First-principles data

PBEsol ΔSCF on r2SCAN+rVV10 geometries predicts that a surface Hf atom (bonded to 6 O, and to O of the adsorbate; 3.2 Å below the adsorbate-free surface's top heavy atom) beside intact adsorbed iPrOH on a-HfO₂ with OH coverage of 6.7 nm⁻² (coverage 0.84 per nm²) (remark: its lab check passed, but had no case like this; one small patch, and a learned potential made the glass; less sure for a transition metal in a compound) has a ΔE_B(Hf 4f7/2) relative to the substrate line of 0.25 eV.